Computed values

ωB97M-V//ωB97X-D3(BJ) gives gaseous CuO (name: copper monoxide) a change in the cation's energy on relaxing from the neutral's geometry of 0.01 eV.
HSE06 gives a Zn-on-Ga antisite defect in IGZO [P2/m] (Ga and Zn ordered in rows, charge +1, spin 1, about Cs symmetry, nucleus: Zn with 5 O at 1.93 to 2.18 Å, part of the defect, 2.07 Å from the atom with the most spin) (remark: the sign means little, as η is near 1) a quadrupole coupling eQVzz/h of ⁶⁷Zn of -18.9 MHz and a field-gradient asymmetry η of 0.98.
PBEsol ΔSCF on r2SCAN+rVV10 geometries predicts that a C atom (in C2H7NSi; bonded to 3 H and N; one of 2 alike) of the adsorbed product of the step O-H* + O-SiH(NMe2)2* → (O)2SiH(NMe2)* + HNMe2 (earlier: SiH(NMe2)3 binds at O-H and loses NMe2 as HNMe2) on amorphous SiO2 with 4.1 OH groups/nm² (coverage 0.69 × 10¹⁴ cm⁻²) (remark: its lab check passed, but had no case like this; one small patch, and a learned potential made the glass; the surface is metastable, as it has a lower form; the product may have lower forms) has a core-level C 1s binding energy (from the vacuum level of the adsorbate-free surface, calibrated to one measured line) of 291.38 eV.
RPBE ΔSCF on r2SCAN+rVV10 geometries predicts that an O atom (bonded to C and Nb; one of 5 alike) of gaseous pentaethoxoniobium (Nb(OEt)5) (molecule in vacuo) (remark: its lab check passed, but lacked some of these elements) has a core-level O 1s binding energy (from the vacuum level, calibrated to one measured line) of 536.35 eV and a core-level O 1s binding-energy shift (relative to O bonded to 2 H in gaseous H2O) of -3.55 eV.
r2SCAN + transition-state theory with r2SCAN vibrations gives the Si vacancy defect on the CrB-type ScSi(010) surface terminated by both Sc and Si atoms (most stable termination, unreconstructed) (remark: this method missed its lab check on pure metals' adatoms; uses lower magnetic states in which it wasn't relaxed) a log10 of the defect's own diffusion coefficient in cm²/s at 300 °C (along [001]) of -24.5, a log10 of the surface mass-transport diffusivity δD in cm³/s at 100 °C (along [001], stoichiometric crystal) of -68.9, a log10 of the surface mass-transport diffusivity δD in cm³/s at 300 °C (along [001], stoichiometric crystal) of -47.4 and a log10 of the surface mass-transport diffusivity δD in cm³/s at 400 °C (along [001], stoichiometric crystal) of -41.4.
ωB97M-V/SMD//B3LYP-D4 gives Ge–H bond cleavage by F⁻ in the germanium cluster model Ge(GeH3)2(OH)–H in aqueous solution (3 additional explicit water molecules, 1 M etchant, direct pathway without adduct formation) (remark: this method missed its lab check) a Gibbs energy of the reactant complex relative to the separated reactants (25 °C) of 26.4 kJ/mol, a Gibbs energy of the intermediate relative to the separated reactants (with the bond broken and a new group on the center, 25 °C) of 140.5 kJ/mol, a Gibbs energy of the second transition state relative to the separated reactants (H transfer, 25 °C) of 141.2 kJ/mol and a Gibbs energy of the product complex relative to the separated reactants (25 °C) of 38.2 kJ/mol.
optB88-vdW//rev-vdW-DF2 gives cyclo[CH2CH2CH2CH2CHCH]* + * → cyclo[CH2CH2CH2CHCHCH]* + H* over Mo(111) (remark: not checked against measurements) a reaction energy (each species adsorbed separately) of -0.29 eV.
r2SCAN+rVV10 predicts that Ti on Pd(110) in pseudomorphic registry (3 ML film) (remark: the program warned about an electronic state; the slab's magnetism may be an artefact) has a work function of 3.41 eV, a shortest distance from the first layer to substrate Pd of 2.61 Å, a Bader charge per atom of the first layer of 1.04 e, a magnitude of the top layer's Hirshfeld spin moment per atom of 0.27 μB and a top layer's d-band centre relative to the Fermi level of 1.21 eV.
one-shot HSE06 on r2SCAN+rVV10 orbitals and geometries gives a free-standing (001) film of 6 cation layers cut from polar orthorhombic (Pca21) HfO2 (polar axis c, with 1 × (F⁻ added on the positive face and O replaced by F on the negative face) per 26 Å² cell) (remark: this method missed its lab check; the k-mesh can miss a band edge) an ionisation energy (from the bulk band edge, polarization's positive face) of 7.54 eV and an ionisation energy (from the bulk band edge, polarization's negative face) of 8.51 eV.
ωB97M-V//ωB97X-D3(BJ) gives the gas-phase reaction Ru(CO)3(NH3)⁻ → Ru(CO)3⁻ + NH3 (remark: not checked against measurements) a dissociation energy at 0 K of 0.32 eV.
HSE06 predicts that H at an interstitial site in amorphous Ga-Zn oxide (Ga:Zn = 2:1 at. ratio) (average over 10 sites with 1 Ga around the site) (remark: a learned potential made the glass; not checked against measurements; in r2SCAN it would probably ionise first at some sites) has a lowest single-hop barrier (charge -1, H moves among the metals) of 0.83 eV.
ωB97M-V/SMD//B3LYP-D4 predicts that the intermediate that forms as the HF2⁻ ion splits the Si–O bond of an aqueous Si(OSiH3)2(OCH3)-OSiH3 cluster used to model SiO2 (3 further explicit waters, etchant at 1 mol/L, associative path; at this point: adduct) has a Si-O Wiberg bond order (bond to the leaving group) of 0.67, an intrinsic atomic orbital charge on the central Si of 1.88 e, an intrinsic atomic orbital charge on the leaving O of -1.00 e and a Si-F Wiberg bond order (new bond) of 0.46.
r2SCAN+rVV10 gives a short-circuited Ru(0001)/Hf0.5Zr0.5O2(111)/Ru(0001) capacitor with a polar Pca2_1 film (6 cation planes thick, ordered alloy, hcp Ru strained to fit the film, abrupt single-domain model, polarization counted from cubic fluorite, with 1 O added for each outermost cation at its top interface, polarized away from the top interface, at the interface that the polarization points toward) (remark: not checked against measurements) a distance from the film's outermost cations to the electrode's first plane of 2.84 Å, a buckling of the electrode's first plane of 0.16 Å, a Bader charge of the nearer half of the electrode of -0.50 e/nm², a mean Bader charge of the film's outermost O of -1.27 e and a greatest height of the film's O beyond its outermost cations of 0.82 Å.
PBEsol on rescaled r2SCAN geometries gives a freestanding 0.61 nm (100) film of scandium trialuminide [Pm-3m] (3 atomic layers, Al-terminated on both sides, T = 300 K, transport along [010]) (remark: not checked against measurements) a ballistic conductance per width (Fermi level shifted by -0.2 eV) of 8.27 G₀/nm, a ballistic conductance per width (Fermi level shifted by -0.1 eV) of 7.25 G₀/nm, a ballistic conductance per width (Fermi level shifted by +0.1 eV) of 4.06 G₀/nm and a ballistic conductance per width (Fermi level shifted by +0.2 eV) of 3.82 G₀/nm.
RPBE on rescaled r2SCAN geometries gives a freestanding 2.45 nm (111) film of cobalt disilicide [Fm-3m] (24-atomic-layer slab, Si-terminated on both sides, unrelaxed spacing of 0.77 Å to the subsurface Co layer) a density of states at the Fermi level of 0.477 states/(eV atom).
ωB97M-V//ωB97X-D3(BJ) gives the gas-phase dissociation AsCl2(SMe)⁺ → AsCl(SMe) + Cl⁺ (remark: not checked against measurements) a dissociation energy at 0 K of 7.04 eV.
HSE06 on r2SCAN geometries gives an In atom (with a share of the trapped electrons; neighbours O at 2.07, 2.13, 2.20 and 2.22 Å; nearest metal Ga at 2.99 Å; 1.97 Å from the defect) at an O vacancy (charge 0; the missing O was bonded to 3 In; nearest metals In at 1.8 Å, In at 2.0 Å, In at 2.0 Å, Ga at 3.2 Å and In at 3.6 Å) in indium gallium oxide (amorphous, 1 In per 1 Ga) (remark: such values missed their lab check, which had only other elements; a learned potential made the glass) a quadrupole coupling C_Q of ¹¹⁵In of -221 MHz and a field-gradient asymmetry η of 0.32.
r²SCAN predicts that B substituting for C at the 90° Shockley partial in carbon [Fd-3m] (Burgers vector 1/6⟨112⟩, line along ⟨110⟩, glide plane (111), core structure: glide set, with the double-period reconstruction, one defect per 10.1 Å of line) (remark: this method missed its lab check in Si) has a binding energy to the dislocation (positive if they attract, charge -1) of 0.89 eV.
r2SCAN + Boltzmann transport with a constant mean free path gives LuNiBC [P4/nmm] (crystal structure from r2SCAN) (remark: this method missed its lab check; a component's sign depends on the scattering that is assumed) an ordinary weak-field Hall coefficient at 295 K (negative if electron-like) (field along a) of -7.13 ×10⁻¹⁰ m³/C, an ordinary weak-field Hall coefficient at 295 K (negative if electron-like) (field along c) of 2.32 ×10⁻¹⁰ m³/C and an ordinary weak-field Hall coefficient at 295 K (negative if electron-like) (averaged over directions) of -3.98 ×10⁻¹⁰ m³/C.
transition-state theory on optB88-vdW//r2SCAN+rVV10 predicts that the reaction aniline → NHPh* + H* (by N-H scission, on the surface's metal atoms) on W(110), with half a layer of O in threefold hollows (2×1) (1.13 nm² cell, gas at 10 Pa) (remark: r2SCAN+rVV10 missed its lab check on sticking probabilities; assumes that the H is carried off; with estimated vibrations) has a log10 of the net rate per site in s⁻¹, ignoring competing reactions (150 °C) of 0.6, a log10 of the net rate per site in s⁻¹, ignoring competing reactions (250 °C) of 0.8, a log10 of the net rate per site in s⁻¹, ignoring competing reactions (350 °C) of 0.5 and a log10 of the net rate per site in s⁻¹, ignoring competing reactions (450 °C) of 0.3.
r²SCAN predicts that the H-C pair (H_i–C_Al) in alpha-alumina [R-3c] (charge +2, C1 symmetry, local vibrational mode: the 3rd highest of 6) (remark: its lab check passed, but had no case like this; may depend on the cell's size and k-points) has an isotope shift of the harmonic wavenumber (¹³C in place of ¹²C at the defect's C) of -42.4 cm-1 and an isotope shift of the harmonic wavenumber (¹⁸O in place of ¹⁶O at an O 1.29 Å from the defect's C) of -12.1 cm-1.
LC-ωPBE-D3(BJ)/SMD//B3LYP-D4 with no outer waters gives the reaction of [SiO2(OH)2]²⁻ with C3H6O3 in water to give [SiO(C3H4O3)(OH)2]²⁻ and H2O (ligand, in any protonation state: L-lactate) (remark: not checked against measurements, and ωB97M-V/SMD's mean absolute error on binding constants is 8.1 log units) a log10 of the equilibrium constant at 25 °C of 14.6.
RPBE//r2SCAN+rVV10 predicts that the reaction O(surface) + H2S(g) → S(surface) + H2O(g) on initially bare bixbyite In2O3(111), after replacing 3.4 O per nm² by S (1.78 nm² cell) (remark: not checked against measurements) has a mean reaction energy (from zero up to this coverage) of -1.01 eV and a mean reaction energy (from 1.7 per nm² up to this coverage) of -0.91 eV.
r2SCAN+rVV10 predicts that SiH2Cl2* on rutile TiO2(110) fluorinated with 5.2 on-top and 5.2 bridging F per nm² (non-dissociative adsorption, θ = 0.87 nm⁻²) (remark: the surface is metastable, as it has a lower form; at best metastable, as a reacted form is lower in r2SCAN+rVV10) has a net Bader charge on the adsorbate of 0.04 e and a vacuum level shift on adsorption of -0.17 eV.